Computed values

Within ωB97M-V//ωB97X-D3(BJ), gaseous In(C5Me5)Me2 (name: dimethyl(pentamethylcyclopentadienyl)indium) is found to have an In(5p) character of the attached electron's orbital in the anion's rearranged structure of 46 %, an In(5s) character of the attached electron's orbital in the anion's rearranged structure of 20 %, a C(2p) character of the attached electron's orbital in the anion's rearranged structure of 20 %, a H(1s) character of the attached electron's orbital in the anion's rearranged structure of 5 %, a part of the additional electron's orbital in the structurally rearranged anion not attributable to the isolated atoms' occupied shells of 5 % and a r.m.s. radius of the captured electron's orbital in the anion after structural rearrangement of 2.4 angstrom.